Calculated properties

In2PAs (space group P-4m2), at 4 GPa / DFT-HSE06 / calculated band gap E_g: 0.83 eV
ordered CaBr₁.₅Cl₀.₅ (space group Pm, #6) / DFT-PBEsol / calculated band gap E_g: 4.48 eV
GaSe, sheet / HSE06@PBE / calculated band gap E_g: 3.02 eV
antifluorite dipotassium oxide / GW (G0W0@PBE) / calculated band gap E_g: 3.26 eV